Simulation summary

Within HSE, Hf2CuN3 (space group #36) is found to have a calculated band gap of 2.25 eV.

Nb4N5 (space group #87) was studied in r2SCAN+rVV10, where its calculated band gap equals 0.00 eV.

SnK2As2 (space group #72) was studied in r2SCAN+rVV10, where its calculated band gap equals 1.31 eV.

In the lab, CuBr (F-43m) shows a band gap of 2.94 eV (298 K). CuBr (copper(I) bromide) (space group #136) (nonmagnetic calculation) was studied in r²SCAN, where its calculated band gap equals 1.06 eV.

Within HSE, CsLi2Bi (space group Pmmn) is found to have a calculated band gap of 0.84 eV.

NiCoB2 (space group #59) was studied in r²SCAN, where its calculated band gap equals 0.00 eV.

Measurements on Mg3N2 (anti-bixbyite, Ia-3) find a band gap of 2.8 eV. anti-La2O3-type magnesium nitride was studied in HSE, where its calculated band gap equals 2.84 eV.

Au3AsI (space group #166) was studied in r2SCAN+D4, where its calculated band gap equals 1.22 eV.

Within r²SCAN, ordered ZnSiAs1.5P0.5 (space group #5) is found to have a calculated band gap of 1.43 eV.

Within r²SCAN, EuZr(BO3)2 (space group P-31c) is found to have a calculated band gap of 0.70 eV.

Measurements on MoO3 (Pnma) find a band gap of 2.9 eV (direct). Within HSE, molybdenum trioxide-II is found to have a calculated band gap of 3.30 eV.

ThI2Cl2 (space group #12) was studied in HSE, where its calculated band gap equals 3.70 eV.

Bi11Sb (space group #8) was studied in HSE, where its calculated band gap equals 0.00 eV.

WTm2O6 (space group #136) was studied in GGA-PBE (remark: 4f levels left out), where its calculated band gap equals 2.70 eV.

LuTlS2 (space group #166) was studied in an optimally tuned hybrid with spin-orbit coupling, where its calculated band gap equals 1.86 eV.

Within HSE, perovskite-type rubidium tantalate is found to have a calculated band gap of 3.47 eV.

Within r²SCAN, LuAsTe (space group #62) is found to have a calculated band gap of 0.37 eV.

LuTl2LiCl6 (space group #225) was studied in HSE, where its calculated band gap equals 5.38 eV.

WCrGaO6 (space group #60) was studied in r2SCAN+U, where its calculated band gap equals 2.22 eV.

Within HSE, AuCl (space group I41/amd) is found to have a calculated band gap of 2.14 eV.

Within r²SCAN, SnLi2Ge2O7 (space group #15) is found to have a calculated band gap of 3.27 eV.

Au4P2S6 (space group #2) was studied in HSE, where its calculated band gap equals 1.65 eV.

Within HSE, Zr3ON2S2 (space group #166) is found to have a calculated band gap of 1.49 eV.

BiPbTe2Br (space group #186) (start: r²SCAN) was studied in GW (G0W0@r2SCAN), where its calculated band gap equals 1.87 eV.